Computed values

We ran PBEsol on Ca substituting for V in D022 VAl3 (I4/mmm) (1 in 9) and found that its density of states within about 0.4 eV of the Fermi energy is 0.347 states/eV per atom.